DFT results

- NbCrSi (space group P-62m): DFT-r2SCAN rms thermal displacement of Nb atoms parallel to c at 298 K 0.059 Å, rms displacement of Nb perpendicular to c at 298 K 0.058 Å, rms thermal displacement of Cr atoms parallel to c at 298 K 0.075 Å, rms displacement of Cr perpendicular to c at 298 K 0.059 Å, rms thermal displacement of Si atoms parallel to c at 298 K 0.060 Å, rms displacement of Si perpendicular to c at 298 K 0.067 Å
- LiFeGe₂O₆ (space group #15): r2SCAN+U (remark: without LO-TO splitting) highest Γ-point phonon frequency 846 cm^-1
- Ba4Bi2O (space group I4/mmm), holes: r2SCAN + spin-orbit coupling (remark: The undoped crystal's own electrons and holes change the coefficient by 10 μV/K or more up to 10¹⁸ per cm³ at 600 K and up to 10¹⁹ at 900 K, and the second set's often at heavier doping and lower temperature too. Those values hang on the gap, and on giving electrons and holes the same relaxation time. r2SCAN usually makes a gap too narrow. HSE06 gives these bands a gap of 0.48 eV) thermopower at 300 K for a doping level of 1e+18 cm⁻³ 347 uV/K, thermopower at 300 K for a doping level of 1e+19 cm⁻³ 168 uV/K, thermopower at 300 K for a doping level of 1e+20 cm⁻³ 45 uV/K, thermopower at 300 K for a doping level of 1e+21 cm⁻³ 21 uV/K
- DyPdPb (space group P-62m): DFT-r2SCAN rms atomic displacement of dysprosium per Cartesian direction at 298 K 0.092 Å, rms atomic displacement of palladium per Cartesian direction at 298 K 0.107 Å, rms atomic displacement of lead per Cartesian direction at 298 K 0.088 Å
- Na₂CN₂ (space group #12), conduction-band electrons: r2SCAN + spin-orbit coupling thermopower at 300 K for a doping level of 1e+18 cm⁻³ -447 uV/K, thermopower at 300 K for a doping level of 1e+19 cm⁻³ -253 uV/K, thermopower at 300 K for a doping level of 1e+20 cm⁻³ -92 uV/K, thermopower at 300 K for a doping level of 1e+21 cm⁻³ -22 uV/K
- C₄H₁₂BKO₁₂Sr (space group #1): r2SCAN+rVV10 and r2SCAN (remark: signs depend on the cell's orientation) piezoelectric stress coefficient e11 0.05 C/m², piezoelectric stress coefficient e12 -0.13 C/m², piezoelectric stress coefficient e13 0.21 C/m², piezoelectric stress coefficient e14 -0.10 C/m², piezoelectric stress coefficient e15 -0.13 C/m², piezoelectric stress coefficient e16 -0.09 C/m²
- Mn(SCN)₂ (space group #12): DFT-HSE06 ε_∞ 3.71, index of refraction (n) 1.93, birefringence δ 0.571, below-bandgap Fresnel reflectance 0.100, electronic polarizability α_e 13.8 Å³ per formula unit
- AgZnIrF₆ (space group #163), 300 K: DFT-r2SCAN median group velocity of heat-carrying phonons along the direction of lowest thermal conductivity 1.2 km/s, median heat-carrier lifetime in the least thermally conductive direction 6.3 ps
- BeZnSn₂As₄ (space group #82): r2SCAN + spin-orbit coupling (remark: The undoped crystal's own electrons and holes change the coefficient by 10 μV/K or more up to 10¹⁸ per cm³ at 900 K, and the second set's often at heavier doping and lower temperature too. Those values hang on the gap, and on giving electrons and holes the same relaxation time. r2SCAN usually makes a gap too narrow. HSE06 gives these bands a gap of 1.09 eV) Seebeck coefficient at zero doping and 600 K with 1/τ(E) ∝ DOS(E) -527 uV/K, Seebeck coefficient at zero doping and 900 K with 1/τ(E) ∝ DOS(E) -321 uV/K
- HgCd₂S₃ (space group #9), 300 K: r2SCAN+rVV10 phononic part of the thermal conductivity for heat flow along the crystallographic a axis 1.0 W/(m K), lattice thermal conductivity κ_l in the b direction 0.79 W/(m K), κ_lat (c axis) 1.0 W/(m K)
- cristobalite-type BPO₄ (space group #82): DFT-r2SCAN Fröhlich α (electrons) 1.43, polaron binding energy for electrons 195 meV, polaronic electron mass 0.74 m₀, effective LO phonon energy ħω_LO 134 meV
- AuAsO₃ (space group #12), holes: r2SCAN + spin-orbit coupling (remark: The undoped crystal's own electrons and holes change the coefficient by 10 μV/K or more up to 10²⁰ per cm³ at 300 K, up to 10²⁰ at 600 K and up to 10²¹ at 900 K, and the second set's often at heavier doping and lower temperature too. Those values, of which some even have their sign reversed, hang on the overlap, and on giving electrons and holes the same relaxation time. r2SCAN can close a real gap. HSE06 gives these bands a gap of 0.30 eV) maximum PF/τ at 300 K 6.4 ×10¹⁰ W/(m K² s), maximum PF/τ at 600 K 9.3 ×10¹⁰ W/(m K² s), maximum PF/τ at 900 K 14 ×10¹⁰ W/(m K² s)
- InGa2F9 (space group P321), electrons: HSE06 + spin-orbit coupling thermopower at 600 K for a doping level of 1e+18 cm⁻³ -498 uV/K, thermopower at 600 K for a doping level of 1e+19 cm⁻³ -303 uV/K, thermopower at 600 K for a doping level of 1e+20 cm⁻³ -127 uV/K
- Li₂Pt(OH)₆ (space group #147): r2SCAN+rVV10 (remark: without LO-TO splitting) highest Γ-point phonon frequency 3550 cm^-1
- BaCa4Se5 (space group C2/m): r2SCAN+rVV10 rms atomic displacement of barium per Cartesian direction at 0 K 0.038 Å, rms atomic displacement of calcium per Cartesian direction at 0 K 0.053 Å, rms atomic displacement of selenium per Cartesian direction at 0 K 0.044 Å
- La₃ONS₂ (space group #12), conduction-band electrons: HSE06 + spin-orbit coupling thermopower at 600 K for a doping level of 1e+18 cm⁻³ -626 uV/K, thermopower at 600 K for a doping level of 1e+19 cm⁻³ -428 uV/K, thermopower at 600 K for a doping level of 1e+20 cm⁻³ -237 uV/K, thermopower at 600 K for a doping level of 1e+21 cm⁻³ -87 uV/K
- CuHg2BS4 (space group I-4): DFT-r2SCAN high-frequency edge of the phonon DOS 622 cm^-1, highest LO phonon frequency at Γ 613 cm^-1, arithmetic mean of the phonon frequencies 234 cm^-1, first-moment Debye temperature 449 K, largest gap in the vibrational density of states (VDOS) 175 cm^-1, vibrational zero-point energy 43.6 meV per atom
- LiCaSn (space group #187): DFT-r2SCAN bulk resistivity at room temperature 54.0 micro-ohm cm
- Ti₃W(PO₄)₆ (space group #146): DFT-r2SCAN rms atomic displacement of titanium per Cartesian direction at 298 K 0.070 Å, rms atomic displacement of tungsten per Cartesian direction at 298 K 0.060 Å, rms atomic displacement of phosphorus per Cartesian direction at 298 K 0.072 Å, rms atomic displacement of oxygen per Cartesian direction at 298 K 0.115 Å
- Ba₃Bi₂ (space group #164): r2SCAN+rVV10 rms atomic displacement of barium per Cartesian direction at 0 K 0.046 Å, rms atomic displacement of bismuth per Cartesian direction at 0 K 0.039 Å
- Cu₂ZnSiTe₂Se₂ (space group #5): DFT-r2SCAN ΔH_f -0.34 eV per atom
- (H3O)Cl·2H2O (space group Cc): r2SCAN+rVV10 computed band gap 5.81 eV
- rhombohedral Ca₃SiO₅ (space group #160): DFT-r2SCAN sum of the 0 K compliance matrix elements S11 and S12 4.20 1/TPa, elastic compliance constant s13 at T = 0 K -1.45 1/TPa, elastic compliance constant s33 at T = 0 K 6.97 1/TPa
- Ca₃Te₂Se (space group #71), conduction-band electrons: HSE06 + spin-orbit coupling thermopower at 900 K for a doping level of 1e+18 cm⁻³ -624 uV/K, thermopower at 900 K for a doping level of 1e+19 cm⁻³ -426 uV/K, thermopower at 900 K for a doping level of 1e+20 cm⁻³ -233 uV/K, thermopower at 900 K for a doping level of 1e+21 cm⁻³ -80 uV/K